Within PET-MAD-S 1.6 (machine-learned potential), Ga7CCl12 (space group No. 148) is found to have a lowest q = 0 optical phonon frequency ν_opt (minus sign if imaginary) of -179.5 cm-1.
Within PBE, ZrBe12 (space group No. 139) (remark: doubtful) is found to have a lowest q = 0 optical phonon frequency ν_opt (minus sign if imaginary) of 253.2 cm-1.
Cu2CsBr3 (space group No. 63) (-1.2% (001) biaxial strain) was studied in PBE, where its lowest q = 0 optical phonon frequency ν_opt (minus sign if imaginary) equals -33.61 cm-1, its relative permittivity ε_r (electronic contribution, averaged over directions) equals 3.549 and its static refractive index n(0) averaged over directions equals 1.884.
Within PBE+D3, AlN (space group Fm-3m) (+2% uniaxial strain along [111], other dimensions held) is found to have a lowest q = 0 optical phonon frequency ν_opt (minus sign if imaginary) of 434.3 cm-1.